At the DFT-HSE06 level, In4AlP3Sb2 in Imm2 (at 6 GPa) (remark: without LO-TO splitting) shows a top zone-centre optical mode of 417 cm-1. According to DFT-r2SCAN, Ca5B3O9F in Cm (at 2 GPa) (remark: without LO-TO splitting) has a top zone-centre optical mode of 1356 cm-1. At the DFT-PBEsol level, Ti4ZnCoN2 in Amm2 (-2.4% biaxial strain in the (010) plane) (remark: without LO-TO splitting) shows a top zone-centre optical mode of 686 cm-1. According to DFT-PBEsol, Ge3Se in Cmcm (remark: without LO-TO splitting) has a top zone-centre optical mode of 153 cm-1. At the rVV10 level, HfZr2S2Se4 in P3m1 (at 6 GPa) (remark: without LO-TO splitting) shows a top zone-centre optical mode of 325 cm-1. According to DFT-r2SCAN, PdAu2Zn2 in R-3m (remark: without LO-TO splitting) has a top zone-centre optical mode of 179 cm-1. According to LDA+SOC, SrCaSb in I4/mmm (at 2 GPa) (remark: without LO-TO splitting) has a top zone-centre optical mode of 225 cm-1. At the PET-MAD-S 1.6 (machine-learned potential) level, gallium niobate in Pnc2 (remark: without LO-TO splitting) shows a top zone-centre optical mode of 839 cm-1. At the DFT-PBEsol level, Nb3CN2 in Ima2 (remark: without LO-TO splitting) shows a top zone-centre optical mode of 753 cm-1. According to DFT-HSE06, CaLiLuIn in F-43m (remark: without LO-TO splitting) has a top zone-centre optical mode of 267 cm-1. According to DFT-r2SCAN, SrBi2Al2O7 in R32 (remark: without LO-TO splitting) has a top zone-centre optical mode of 926 cm-1. At the Stillinger-Weber (force field) level, Hg7S3SeTe3 in R3m (remark: without LO-TO splitting) shows a top zone-centre optical mode of 331 cm-1. At the PBEsol+U+D3(BJ)-ATM level, vanadyl phosphate in P4/nmm (remark: without LO-TO splitting) shows a top zone-centre optical mode of 1118 cm-1. According to DFT-r2SCAN, Hf3Ga in Pm-3n (remark: without LO-TO splitting) has a top zone-centre optical mode of 223 cm-1. According to DFT-HSE06, Tl2SiSe3 in P-1 (-1.6% biaxial strain in the (001) plane) (remark: without LO-TO splitting) has a top zone-centre optical mode of 466 cm-1. According to r²SCAN+D3(BJ), Hf2PtSe3STe2 in Cm (remark: without LO-TO splitting) has a top zone-centre optical mode of 356 cm-1. At the DFT-HSE06 level, CaZnP in C2/m (+1% uniaxial strain along [010]) (remark: without LO-TO splitting) shows a top zone-centre optical mode of 285 cm-1. According to DFT-HSE06, Ga2AlN2P in P3m1 (remark: without LO-TO splitting) has a top zone-centre optical mode of 671 cm-1. At the DFT-HSE06 level, Mg3RhGa2 in Immm (remark: doubtful: it relaxed to a cell whose proportions differ from the given one's by over 8%; without LO-TO splitting) shows a top zone-centre optical mode of 290 cm-1. According to EAM (force field), TaAu2Cu in P4/mmm (remark: doubtful: it relaxed to a cell whose proportions differ from the given one's by over 8%; without LO-TO splitting) has a top zone-centre optical mode of 168 cm-1. At the DFT-PBEsol level, RhIrAl2 in Fm-3m (remark: without LO-TO splitting) shows a top zone-centre optical mode of 343 cm-1. At the MACE-MPA-0 (machine-learned potential) level, Sc2GeS in P63/mmc (remark: without LO-TO splitting) shows a top zone-centre optical mode of 248 cm-1. According to r²SCAN+D3(BJ), PF3 in Ama2 (remark: without LO-TO splitting) has a top zone-centre optical mode of 844 cm-1. According to DFT-r2SCAN, AlPS2TeSe in P1 (remark: without LO-TO splitting) has a top zone-centre optical mode of 507 cm-1. According to DFT-r2SCAN, AlBAs2 in P-4m2 (-1% biaxial strain in the (001) plane) (remark: without LO-TO splitting) has a top zone-centre optical mode of 620 cm-1. At the DFT-PBEsol level, CsBaGaCl6 in P312 (remark: without LO-TO splitting) shows a top zone-centre optical mode of 267 cm-1. According to DFT-r2SCAN, RuGa2 in Fddd (-1% biaxial strain in the (100) plane) (remark: without LO-TO splitting) has a top zone-centre optical mode of 303 cm-1. At the DFT-PBEsol level, ZrIrCoAl in F-43m (+2.4% biaxial strain in the (001) plane, other dimensions held) (remark: without LO-TO splitting) shows a top zone-centre optical mode of 275 cm-1. According to PET-OMAD-S (machine-learned potential), RbCdAlBr6 in P312 (remark: without LO-TO splitting) has a top zone-centre optical mode of 300 cm-1. According to rVV10, CH3Cl in Cmc21 (at 3 GPa) (remark: without LO-TO splitting) has a top zone-centre optical mode of 3120 cm-1. According to DFT-HSE06, ReMoB2 in Amm2 (remark: without LO-TO splitting) has a top zone-centre optical mode of 721 cm-1. According to DFT-PBEsol, ordered SrAgP0.5As0.5 in P-6m2 (at 4 GPa) (remark: without LO-TO splitting) has a top zone-centre optical mode of 254 cm-1.